## copper (Cu) [Fm-3m], atomic Cl_ads on the (111) face, unreconstructed, with the B step (close-packed, with a triangular microfacet), on the vicinal (332) surface with terraces 11.7 Å wide, one Cl per 7.6 Å of step, with Cl in the terrace's middle, in an hcp hollow, bonded to 3 Cu of the terrace
PBEsol results
remark: not checked against measurements
energy relative to the most stable terrace site: 0.00 eV

## Ag [Fm-3m], adsorbed atomic Cl on the (111) surface, unreconstructed, with the A step (close-packed, with a square microfacet), on the vicinal (557) surface with terraces 14.1 Å wide, one Cl per 8.6 Å of step, with Cl at the step, bonded to 2 Ag of the step's edge
RPBE on rescaled PBEsol geometries results
remark: not checked against measurements
energy relative to the most stable terrace site: -0.20 eV

## ruthenium metal (Ru) [P6_3/mmc], atomic F_ads on the (0001) face, unreconstructed, with the A step (close-packed, with a square microfacet), on the vicinal (01-19) surface with terraces 10.5 Å wide on average, between A and B steps in turn, one F per 8.1 Å of step, with F at the step, bonded to 2 Ru of the step's edge
r2SCAN+rVV10 on rescaled PBEsol geometries results
remark: not checked against measurements
energy relative to the most stable terrace site: -0.53 eV

## platinum (Pt) [Fm-3m], atomic H_ads on the (111) face, unreconstructed, with the B step (close-packed, with a triangular microfacet), on the vicinal (332) surface with terraces 12.8 Å wide, one H per 8.3 Å of step, with H at the step, in an fcc hollow, bonded to 2 Pt of the step's edge and 1 Pt of the terrace
RPBE on rescaled PBEsol geometries results
remark: not checked against measurements; a single point with large forces left, so relaxing it would change the energy
energy relative to the most stable terrace site: 0.03 eV

## rhodium metal (Rh) [Fm-3m], atomic O_ads on the (111) face, unreconstructed, with the A step (close-packed, with a square microfacet), on the vicinal (557) surface with terraces 13.1 Å wide, one O per 8.0 Å of step, with O in the terrace's middle, in an hcp hollow, bonded to 3 Rh of the terrace
PBEsol results
remark: not checked against measurements
energy relative to the most stable terrace site: 0.08 eV